Ag(100)|MgO|NiO at −2% strain by our DFT code (r2SCAN) → work function 3.81 eV, ΔE_ordering 115 meV, work of separation (WoS) 0.557 J/m²
Pd(100)|MgO|NiO|MgO by VASP (PBE+U) → work function 3.39 eV, ΔE_ordering 77.9 meV, film stress–thickness product -19.2 N/m, work of separation (WoS) 0.684 J/m²